First-principles data

Compound, System, Functional, Remark, "Si 2p core-electron binding energy (CEBE) from the Fermi level, with one-line calibration to experiment [eV]"
amorphous SiO2 between Mo(110) electrodes with 1.8 more O per nm², Si atom (bonded to 3 O at 1.65 to 1.71 Å and 1 C at 1.84 Å; bonded to the added C; 3.0 Å into the amorphous SiO2 from the electrode's outer plane) at C on O's site (1.4 Å outside the electrode's outer plane) in a stack, LAK ΔSCF on r2SCAN geometries, "atoms' shifts narrowly missed their lab check; one small model of the interface; the stack has a lower, rebuilt form; the oxide's binding energies are probably too high", 102.13